Simulation summary

When C6Cl4S4 (P2_1/c) (uniaxial strain ε = +1.2% along [001]) is calculated with HSE06+D3(BJ), the calculated smallest direct gap is 2.027 eV, the direction-averaged hole mass mh (harmonic mean) is 2.606 mₑ, the E(ε) − E(0) is -0.060 meV atom⁻¹ and the uniaxial stress (+ tensile, − compressive) is 0.028 GPa. We ran r²SCAN on Ti2TaMoGeSi (Pm) and found that its DOS within ~0.4 eV of EF is 0.658 states/eV per atom. We ran r²SCAN on IrAgCu2Ga4 (P3m1) (in the IrAgCu2Al4 lattice) and found that its mean NN distance is 2.515 Å and its mean first-shell distance ⟨R⟩ for the Ga site is 2.804 Å. When C3H6N8O (P2_1/c) is calculated with r2SCAN+rVV10, the calculated electronic band gap is 3.44 eV. We ran HSE06 on Ti2ScN (R-3m) (in the Ti2GaN lattice) and found that its calculated electronic band gap is 0.00 eV. We ran LDA on AsNO (I2_12_12_1) (in the PNO lattice) and found that its compression modulus is 69 GPa. When Rb3NbO4 (I-42m) is calculated with SCAN (remark: doubtful: it includes the strain energy of another functional's geometry), the ΔEf is -2.38 eV per atom. We ran optPBE-vdW on Zr2CrN (P6_3/mmc) (remark: not the ground state; doubtful: it includes the strain energy of another functional's geometry) and found that its ΔEf is -0.66 eV per atom. When Ag2MgSnSe2Te2 (C2) is calculated with r²SCAN, the direction-averaged hole mass mh (harmonic mean) is 0.244 mₑ, the Voigt–Reuss–Hill shear modulus is 13.00 GPa, the Young's modulus (Voigt–Reuss–Hill average) is 35.52 GPa, the Hill-averaged Poisson ratio is 0.366 and the longitudinal wave velocity of the polycrystalline aggregate is 3.412 km/s. We ran mBJ on Mg2SbAs3 (Cmc2_1) (2 GPa) and found that its calculated smallest direct gap is 1.391 eV. When Ni2AgCu5 (C2/m) (uniaxial strain ε = +3% along [001]) is calculated with r²SCAN, the longest Cu–neighbour distance in the first coordination sphere is 2.672 Å and the mean lateral strain ε_lat is -0.924 %. We ran r²SCAN on Li2TlAsI6 (R-3) and found that its lowest zone-centre optic mode frequency (negative when imaginary) is 30.90 cm-1. When MoPd4Ag (Pmmm) is calculated with GGA-PBEsol, the average volume per atom is 14.9 Å3/atom. When HfSi2 (P6_222) is calculated with r2SCAN-L, the calculated electronic band gap is 0.00 eV. Experiment gives HfSi2 (Cmcm) a band gap of 0 eV (metallic, no gap). We ran LDA on MnRhCoGe (F-43m) (uniaxial strain ε = -2% along [111]) and found that its DOS within ~0.2 eV of EF is 0.400 states/eV per atom, its mean Fermi speed is 4.456 10⁵ m/s, its spin polarization near the Fermi level is 26.83 %, its maximum site-projected spin moment is 3.239 μ_B, its magnetocrystalline anisotropy energy E_MCA (positive favors an easy axis) is -0.025 meV atom⁻¹ and its magnetocrystalline anisotropy constant K (K > 0 for an easy axis) is -0.330 MJ/m³. We ran HSEsol on TiSOCl6 (P-1) (-2% biaxial strain in the (001) plane) and found that its calculated smallest direct gap is 3.630 eV.